Calculated properties

Hf2SnS6 [P-3m1] (at a pressure of 1 GPa) was studied in PET-MAD-S 1.6+D3(BJ) (machine-learned potential), where its lowest optical phonon frequency at Γ (imaginary shown as negative) equals 21.73 cm⁻¹.
Cu8PdPt [P4/m] was studied in DFT-r2SCAN, where its lowest optical phonon frequency at Γ (imaginary shown as negative) equals 99.63 cm⁻¹.
Within r2SCAN+D3(BJ)-ATM, RbLiGeF6 [P312] is found to have a lowest optical phonon frequency at Γ (imaginary shown as negative) of 67.36 cm⁻¹, an average ε∞ of 1.876, a directionally averaged long-wavelength refractive index of 1.370 and a Δn (ne − no) of -0.003.
Fe3Co4Ge [P4/mmm] (at 8 GPa) was studied in DFT-HSE06, where its lowest optical phonon frequency at Γ (imaginary shown as negative) equals 177.2 cm⁻¹.
Within MACE-MPA-0 (machine-learned potential), D022 vanadium trialuminide (+1.6% [100] uniaxial strain) is found to have a lowest optical phonon frequency at Γ (imaginary shown as negative) of 193.5 cm⁻¹.
BeZnS2 [P-4m2] was studied in SG4, where its lowest optical phonon frequency at Γ (imaginary shown as negative) equals 139.0 cm⁻¹.
KYS2 [R-3m] was studied in DFT (LDA), where its lowest optical phonon frequency at Γ (imaginary shown as negative) equals 115.2 cm⁻¹.
B-type lutetium oxide was studied in DFT-PBEsol, where its lowest optical phonon frequency at Γ (imaginary shown as negative) equals 63.51 cm⁻¹.